Simulation summary

## chalcopyrite-ordered GaInAs$_2$
r2SCAN+rVV10 results
density ρ: 5.52 g/cm³
energy relative to the most stable decomposition products: 8 meV/atom
atomization energy per atom: 3.34 eV atom⁻¹